First-principles data

pristine Al(111), C atom (in C4F4; bonded to 2 F and C, and to Al of the surface) of reacted hexafluorobutadiene (split into 2 × F (on Al) and C4F4 (on Al)), coverage 0.91 per nm² | r²SCAN ΔSCF on r²SCAN+rVV10 geometries (remark: its lab check passed, but had no case like this; other products may be lower) | C 1s binding energy (referenced to the Fermi level, calibrated to one measured line) 287.18 eV
a-Ni36Al54O10, melt-quenched | r²SCAN on PBEsol geometries (remark: its elements have begun to separate, so it may depend on the cell's size; a learned potential made the glass) | rough fraction of the site-projected N(E_F) on Ni sites 83 % | rough fraction of the site-projected N(E_F) on Al sites 15 % | rough fraction of the site-projected N(E_F) on O sites 2 %
the reaction Si2H6* → 2 SiH3* on Mo(110) precovered with 2.3 (Cp) per nm², 1.75 nm² cell | r²SCAN+rVV10//rev-vdW-DF2 (remark: the same calculation in rev-vdW-DF2 missed its lab check on clean surfaces' barriers; the path may rise further; any barrier to entering the layer is left out; only an estimate, as no saddle converged; the top lies below the separated reactants or products) | apparent activation energy relative to the gas-phase reactant -0.49 eV
cleavage of the Sn–O bond by H3PO4 in water for the Sn(OH)F2-OSn(OH)3 cluster model of SnO2, 3 further explicit waters, etchant at 1 mol/L, a path on which the metal first binds the new group | LC-ωPBE-D3(BJ)/SMD//B3LYP-D4 (remark: this method missed its lab check; rough, as its top isn't a saddle; the metal has fewer neighbors than in many solids, so may react far more easily than its film; the metal may hold too few waters; ωB97M-V's barriers on metals are below measured ones; forms with a further bridge, which can be much lower, were left out) | ΔG‡(25 °C, largest rise from reactants or any earlier minimum) 51.8 kJ/mol | common logarithm of the transition-state theory (TST) rate per bond per second in 1 molar etchant at 25 °C 3.7
wurtzite AlN [P63mc], Zr on Al's site next to interstitial N, charge -2, Cs symmetry, local vibrational mode: the 3rd highest of 3, mostly of atoms other than the defect's N | PBEsol at r²SCAN's lattice | vibrational wavenumber in the harmonic approximation using a cell with 72 sites and a single k point 989 cm-1
Al(C2H5)3 adsorbed on RuAl(110) exposing both Al and Ru atoms | rev-vdW-DF2 | nearest surface Ru distance from adsorbate Al 2.51 Å | shortest adsorbate-surface Al-Al bond length 2.69 Å | nearest surface Ru distance from adsorbate C 2.33 Å | d_max(Al-C) within the adsorbate 2.23 Å | intra-adsorbate Al–H bond length 1.97 Å | longest C-C bond length in the adsorbate 1.53 Å
indium gallium oxide (amorphous, 1 In per 1 Ga), O atom (bonded to 2 In and 1 Ga at 1.90 to 2.12 Å), defect-free, quenched sample 6 | r²SCAN with semicore states (remark: such values missed their lab check; a learned potential made the glass) | ¹⁷O NMR quadrupolar coupling parameter C_Q 4.81 MHz
near-interface H interstitial in the o-Hf0.5Zr0.5O2(100)/a-SiO2 stack, 2.3 Å into the orthorhombic Hf0.5Zr0.5O2 from interface 1, bonded to 1 O at charge +1, bonded to 1 Si at charge -1, Fermi level at the VBM of orthorhombic Hf0.5Zr0.5O2, against H2 molecules | HSE06 hybrid DFT (remark: one site in one model; its depth differs with its charge; not checked against measurements) | formation energy, charge state +1 -2.68 eV | formation energy, charge state -1 4.30 eV
interstitial O near the interface of amorphous HfO2 on amorphous In3GaZn2O8, 4.3 Å into the amorphous In3GaZn2O8 from interface 2, bonded to 2 In + 2 Zn at charge +2, bonded to 3 In + 1 Zn at charge -2 | r2SCAN meta-GGA (remark: one site in one model; the defect moves or rebonds away from this site; its depth differs with its charge; the same calculation in HSE06 missed its lab check) | U_eff (q = +1) 0.39 eV
P-4m2 InAlP2 with 6.8×10²⁰ C atoms/cm³ occupying 6.25% of the In positions, ordered alloy, periodic array of neutral dopants, at the undoped r2SCAN lattice, site symmetry m, no spin-orbit coupling | LAK on r²SCAN geometries (remark: not checked against measurements; another form is close in energy, and other methods may prefer it) | computed first moment of the majority-spin C p-derived in-gap band, measured from the VBM 0.44 eV | computed majority-spin C p gap-level bottom above the VBM 0.39 eV | computed top of the spin-majority C p states within the gap relative to the valence band maximum 0.48 eV | fractional occupation of the in-gap C p level in the majority spin channel 100 % | majority-spin C p gap-level weight on C 31 %
monoclinic HfO2 [P21/c], Lu on Hf's site next to Ta on Hf's site, charge +1, spin 1/2, about C1 symmetry, nucleus: Hf with 7 O at 2.03 to 2.29 Å, 2.14 Å from the atom with the most spin | r²SCAN on HSE06 geometries | ∫(ρ↑ − ρ↓) dV over the atom's Voronoi cell -0.014 electrons
C on Hf's site near the interface of monoclinic HfO2(001) on amorphous SiO2, 0.4 Å into the monoclinic HfO2 from interface 2, at a site bonded to 7 O | HSE06 hybrid DFT (remark: one site in one model; a metastable level; includes a wider rearrangement of the stack; this method missed its lab check) | vertical charge-transition level from -1 to 0, measured from the m-HfO2 valence-band maximum 4.16 eV | relaxation energy after the vertical transition from charge -1 to 0 1.32 eV | offset ΔQ of the potential energy minima in the configuration coordinate diagram, 0/-1 4.5 amu^½ Å